We ran PBEsol on AgLiTl<sub>2</sub>I<sub>2</sub>Cl<sub>2</sub> (#25) (remark: doubtful) and found that its hole eff. mass (directional harmonic avg.) is 0.529 mₑ. We ran rev-vdW-DF2 on SbPS<sub>3</sub> (#31) (remark: doubtful) and found that its hole eff. mass (directional harmonic avg.) is 1.283 mₑ.